Within DFT (r2SCAN), a crystalline NbTaN$_2$ electrode on amorphous HfO$_2$, interfacial oxygen 2 nm⁻² (remark: a learned potential made the glass; this method failed its lab check) is found to have a metal gate effective work function of 4.287 eV.
a largely disordered AlCd electrode on amorphous ZrO$_2$ was studied in DFT (r2SCAN) (remark: a learned potential made the glass; this method failed its lab check), where its metal gate effective work function equals 3.530 eV.
a Ni$_3$Y electrode on amorphous SiO$_2$ was studied in DFT (r2SCAN) (remark: a learned potential made the glass), where its metal gate effective work function equals 3.618 eV and its electrode work function (WF) after interface cleavage equals 2.946 eV.
Within DFT (r2SCAN), Cr on amorphous HfSiO4 (remark: a learned potential made the glass; this method failed a lab check: effective work function on HfO₂) is found to have a metal gate effective work function of 4.167 eV.
Within DFT (r2SCAN), NiSb on amorphous ZrO2 (remark: a learned potential made the glass; this method failed a lab check: effective work function on HfO₂) is found to have a metal gate effective work function of 4.706 eV.
Within DFT (r2SCAN), a largely disordered LuZr electrode on amorphous HfSiO$_4$, interfacial oxygen 2 nm⁻² (remark: a learned potential made the glass; this method failed its lab check) is found to have a metal gate effective work function of 3.590 eV.
a Pt$_3$Sr electrode on amorphous HfO$_2$ was studied in DFT (r2SCAN) (remark: a learned potential made the glass; this method failed a lab check: effective work function on HfO₂), where its metal gate effective work function equals 3.874 eV.
Within DFT (r2SCAN), an AlBa electrode on amorphous Al$_2$O$_3$ (remark: a learned potential made the glass; this method failed a lab check: effective work function on HfO₂) is found to have a metal gate effective work function of 3.269 eV.
Within DFT (r2SCAN), a crystalline TcW electrode on amorphous HfSiO$_4$, interfacial oxygen 4.5 nm⁻² (remark: a learned potential made the glass; this method failed its lab check) is found to have a metal gate effective work function of 4.923 eV.
crystalline MoN on amorphous HfSiO4 with 2 O/nm² between them was studied in DFT (r2SCAN) (remark: a learned potential made the glass; this method failed its lab check), where its metal gate effective work function equals 4.818 eV.
Within DFT (r2SCAN), a crystalline Hf$_3$Ti electrode on amorphous HfSiO$_4$, interfacial oxygen 7 nm⁻² (remark: a learned potential made the glass; this method failed its lab check) is found to have a metal gate effective work function of 3.715 eV.
an Ir$_3$Bi electrode on amorphous HfO$_2$ was studied in DFT (r2SCAN) (remark: a learned potential made the glass; this method failed a lab check: effective work function on HfO₂), where its metal gate effective work function equals 4.271 eV.
Within DFT (r2SCAN), largely disordered CaCu on amorphous HfO2 with 2 O/nm² between them (remark: a learned potential made the glass; this method failed its lab check) is found to have a metal gate effective work function of 3.373 eV.
Within DFT (r2SCAN), a crystalline AlW electrode on amorphous HfO$_2$ (remark: a learned potential made the glass; this method failed its lab check) is found to have a metal gate effective work function of 3.679 eV.
Within DFT (r2SCAN), crystalline Nb3TaC4 on amorphous HfO2 with 7 O/nm² between them (remark: a learned potential made the glass; this method failed its lab check) is found to have a metal gate effective work function of 4.063 eV.
a MgTa electrode on amorphous HfSiO$_4$ was studied in DFT (r2SCAN) (remark: a learned potential made the glass; this method failed a lab check: effective work function on HfO₂), where its metal gate effective work function equals 3.752 eV.